Crystal	Symmetry	System	Functional	Remark	net spin magnetic moment per cell [Bohr magnetons]	Largest on-site spin moment [Bohr magnetons]
Al₂FeLiO₆	C2/m	Co_Fe, 1 in 5	DSH	not the ground state	14	3.680
CsPS3	Immm	Sb substituting for S (5-fold site), 1 in 18	GGA-PBEsol	-	1	0.274